First-principles data

hexagonal W₂Al₅N₇ (tungsten aluminum nitride) in P-6m2, using the W₂Mo₅N₇ cell parameters
functional: DFT (r2SCAN)
density of states within about 0.4 eV of the Fermi energy: 0.090 states/eV per atom

filled skutterudite Os₄EuSb₁₂
functional: DFT (PBE)
density of states within about 0.4 eV of the Fermi energy: 0.567 states/eV per atom
spin polarization around the Fermi energy: 27.67 %
maximum site-projected spin moment: 6.806 μB

Ni15Al4Ge in P4/mmm, +2.25% shear strain between [110] and [001]
functional: DFT (PBEsol)
remark: doubtful
density of states within about 0.4 eV of the Fermi energy: 0.814 states/eV per atom
spin polarization around the Fermi energy: -23.91 %

trigonal Hf₂ZrVSe₈ (hafnium zirconium vanadium selenide) in P-3m1
functional: rVV10
density of states within about 0.4 eV of the Fermi energy: 0.332 states/eV per atom
spin polarization around the Fermi energy: 58.70 %
maximum site-projected spin moment: 1.290 μB

monoclinic WNbS₄ (tungsten niobium sulfide) in P2₁/m, under an applied pressure of 6 GPa
functional: PBE+D3(BJ)
density of states within about 0.4 eV of the Fermi energy: 0.357 states/eV per atom

CrOsO6 in P4/mbm, -1% biaxial strain in the (001) plane
functional: DFT (r2SCAN)
density of states within about 0.4 eV of the Fermi energy: 0.415 states/eV per atom
strain energy: 2.707 meV/atom
average of the two in-plane principal stresses (tension taken as positive): -3.144 GPa

hexagonal molybdenum monophosphide in P6₃/mmc
functional: DFT (LDA)
density of states within about 0.4 eV of the Fermi energy: 0.445 states/eV per atom

trigonal NbW₃S₇Se in P3m1, biaxially strained by +2% in the (0001) plane, cell otherwise fixed
functional: GFN1-xTB (tight binding)
density of states within about 0.4 eV of the Fermi energy: 0.248 states/eV per atom
strain energy: 9.054 meV/atom
average of the two in-plane principal stresses (tension taken as positive): 3.974 GPa

TiRuO4 in P21/c, +3% biaxial strain in the (010) plane, other dimensions held
functional: DFT (PBE)
density of states within about 0.4 eV of the Fermi energy: 0.666 states/eV per atom
spin polarization around the Fermi energy: -19.97 %
maximum site-projected spin moment: 0.375 μB
average of the two in-plane principal stresses (tension taken as positive): 14.45 GPa

hexagonal V₂TaMoS₈ (vanadium tantalum molybdenum sulfide) in P-6m2, +1.5% biaxial strain parallel to (0001)
functional: PBE+D3(BJ)
density of states within about 0.4 eV of the Fermi energy: 0.403 states/eV per atom
spin polarization around the Fermi energy: -21.52 %
maximum site-projected spin moment: 0.803 μB
strain energy: 5.668 meV/atom
average of the two in-plane principal stresses (tension taken as positive): 3.532 GPa

trigonal ReMo₃S₅Se₃ in P3m1, +1.6% biaxial strain parallel to (0001)
functional: PBE+D3(BJ)
density of states within about 0.4 eV of the Fermi energy: 0.241 states/eV per atom
spin polarization around the Fermi energy: 15.48 %
strain energy: 5.764 meV/atom
average of the two in-plane principal stresses (tension taken as positive): 3.106 GPa

tetragonal SnZnSe₂ (tin zinc selenide) in P4mm, under an applied pressure of 2 GPa
functional: r2SCAN+D3(BJ)-ATM
density of states within about 0.4 eV of the Fermi energy: 0.211 states/eV per atom